DFT results

| compound | method | result |
|---|---|---|
| cubic CoSi (100)/tetragonal MgF2 (100) interface | r²SCAN+rVV10 | shortest interatomic distance across the interface 2.11 Å; interfacial dipole energy 0.01 eV |
| hexagonal NbSi2 (0001)/hexagonal SrCuAs (0001) interface | r²SCAN+rVV10 | shortest interatomic distance across the interface 3.02 Å; interfacial dipole energy 1.87 eV |
| Chevrel-phase Mo3Te4 (10-11)/orthorhombic ScAlN2 (010) [wurtzite (10-10)] interface | r²SCAN+rVV10 | shortest interatomic distance across the interface 2.08 Å; interfacial dipole energy 1.89 eV |
| cubic CdS (100)/tetragonal ZnSnAs2 (100) interface, lattice match 2 | r²SCAN+rVV10 | shortest interatomic distance across the interface 2.36 Å |
| I4/mmm VNi3(001) on Cmc21 Gd3GaO6(110) | r²SCAN+rVV10 | shortest interatomic distance across the interface 1.74 Å; interfacial dipole energy 1.86 eV |
| I4/m Hf5Te4(110) on Cmcm Sr2Ta2O7(010) | r²SCAN+rVV10 | shortest interatomic distance across the interface 2.14 Å; interfacial dipole energy 0.42 eV |
| cubic HfC (100)/orthorhombic Ta5B6 (010) interface | r²SCAN+rVV10 | shortest interatomic distance across the interface 2.20 Å |
| Fm-3m YB12(100) on P-1 HfZrO4(001) [baddeleyite (001)] | r²SCAN+rVV10 | shortest interatomic distance across the interface 1.50 Å; interfacial dipole energy 1.08 eV |
| trigonal Ta2C (0001)/cubic SrF2 (111) interface | r²SCAN+rVV10 | shortest interatomic distance across the interface 2.01 Å; interfacial dipole energy 1.87 eV |
| Fm-3m Al(110) on C2/c VS4(010) | r²SCAN+rVV10 | shortest interatomic distance across the interface 2.26 Å; interfacial dipole energy -0.36 eV |
| Td-TaIrTe4 (001)/tetragonal CdZnTe2 (100) [zincblende (110)] interface | r²SCAN+rVV10 | shortest interatomic distance across the interface 3.30 Å; interfacial dipole energy -0.16 eV |
| hexagonal Ru (0001)/trigonal SrZn2As2 (0001) interface | r²SCAN+rVV10 | shortest interatomic distance across the interface 2.45 Å; interfacial dipole energy 1.15 eV |